Simulation summary

crystal, symmetry, system, lab value, functional, remark, result
CoPt9Sn2, P4/mmm, "neutral Pt-on-Sn antisite, 24-atom cell", -, PBEsol+DMFT, not the ground state, maximum dynamically screened moment of a d shell in the paramagnetic state 1.849 Bohr magnetons; maximum equal-time d-shell moment 2.014 Bohr magnetons
Sr6RhPt, P-31c, -, -, TM, -, density of states within about 0.4 eV of the Fermi energy 0.651 states/eV per atom
CaZn3Ga, I4mm, "(100) surface, 4.2 Å film", -, HSE, -, calculated energy gap 0.00 eV
Sr2Ca2Au, C2/m, "neutral Ca vacancy (site 2 of 2), 30-atom cell", -, r²SCAN, doubtful: a label or description may not fit the structure that was computed, average outward displacement of the defect's nearest neighbors 0.232 Å; maximum host-atom displacement 2.756 Å
CsScGeBr6, P312, "(11-20) facet, 3.5-Å-thick slab", -, GGA-PBEsol, -, γ_surf 0.14 J/m^2
ordered Ge0.5Si0.5O2, Pmmm, "neutral Si vacancy defect (v_Si) (site 2 of 2), relative to the pure elements, supercell of 48 atoms", -, GGA-PBEsol, -, energy of formation 14.38 eV
intermetallic WRu2Zn, Fm-3m, "(110) facet, 8.6-Å-thick slab", -, vdW-DF3-opt1, doubtful: it includes the strain energy of another functional's geometry, γ_surf 2.78 J/m^2
CdZn3S2Te2, P3m1, "(11-20) facet, 4.1-Å-thick slab", -, DFT-LDA, doubtful: it includes the strain energy of another functional's geometry, γ_surf 0.40 J/m^2
rubidium cadmium zinc sulfide Rb2CdZn2S4, C2/m, -, -, GGA-PBEsol, -, arithmetic mean of the Voigt and Reuss shear moduli 15.77 GPa; VRH-averaged elastic modulus E 41.09 GPa; Poisson's ratio (Voigt–Reuss–Hill average) 0.303; vL (polycrystal) 3.629 km s⁻¹; polycrystalline transverse sound velocity 1.931 km s⁻¹
intermetallic Hf2Ni, I4/mcm, "(100) facet, 9.5-Å-thick slab", -, r²SCAN, -, γ_surf 2.27 J/m^2
niobium iron germanide NbFeGe, Pnma, "(010) facet, 7.6-Å-thick slab", -, HSE, -, magnetic moment 0.84 μB/atom
OsHCl6, C2/m, "Mn substituting for Os (Mn_Os), site fraction 1/4", -, PBEsol+SOC, "doubtful: the moment doesn't fit the electron count, so bands are partly filled on this k-mesh", total spin moment per cell 1.174 Bohr magnetons; maximum atom-resolved spin moment 2.635 Bohr magnetons; largest absolute orbital contribution to an atom's magnetic moment 0.125 Bohr magnetons
vanadium molybdenum phosphide VMoP2, P-3m1, "(10-10) facet, 5.4-Å-thick slab", -, r²SCAN, -, nearest-neighbor distance averaged over all atoms 2.365 Å; geometric slab thickness excluding atomic radii 4.700 Å; smallest interatomic separation 2.337 Å
ScCuSSe, C2/m, -, -, PET-OMat-S (machine-learned potential), -, softest optical mode frequency at q = 0 (negative if unstable) 82.99 cm⁻¹
InAl5As6, C2, -, -, GGA-PBEsol, -, bulk elastic modulus 69 GPa
HfGe3O8, P2/m, "Ag substituting for Ge (Ag_Ge) (site 2 of 2), site fraction 1/12", -, WC, doubtful: it includes the strain energy of another functional's geometry, ΔE_sub 6.56 eV
ordered ScTe0.5Se0.5, P63/mmc, -, -, DFT-LDA, -, density of states within about 0.4 eV of the Fermi energy 0.479 states/eV per atom
Nb6C3N, R3, -, -, r²SCAN+SOC, -, density of states within about 0.4 eV of the Fermi energy 0.423 states/eV per atom
Ba2CdAsBi, Cmc21, "(100) facet, 7.1-Å-thick slab", -, GGA-PBEsol, -, γ_surf 0.67 J/m^2
magnesium molybdenum nitride Mg3MoN4, C2/m, "(110) facet, 11.2-Å-thick slab", -, r²SCAN+D3(BJ), -, ionisation energy 4.51 eV
Ti2Ru4Ni2AlSi3, I4mm, -, -, BEEF-vdW, doubtful: it includes the strain energy of another functional's geometry, energy relative to the composition-weighted average of TiRu2NiAl2 and TiRu2NiSi2 in their P4mm forms -21.98 meV/atom
intermetallic Au2Ag8In, C2/m, -, -, SevenNet-0 (machine-learned potential), without LO-TO splitting, highest optical phonon frequency at Γ 125 cm⁻¹
lanthanum oxide La2O3, R-3, "Sr substituting for La (Sr_La) (site 2 of 3), site fraction 1/12", undoped La2O3 (P-3m1): band gap = 5.5 eV, HSE, -, calculated maximum gap around the Fermi energy 4.519 eV; calculated gap between the highest occupied and lowest unoccupied levels 0.000 eV; total spin moment per cell 1 Bohr magnetons; maximum atom-resolved spin moment 0.164 Bohr magnetons
barium lanthanum iron sulfide BaLa2FeS5, I4/mcm, "neutral La vacancy defect (v_La), supercell of 36 atoms", -, HSE, -, calculated maximum gap around the Fermi energy 0.774 eV; calculated gap between the highest occupied and lowest unoccupied levels 0.000 eV; total spin moment per cell 19 Bohr magnetons; maximum atom-resolved spin moment 3.777 Bohr magnetons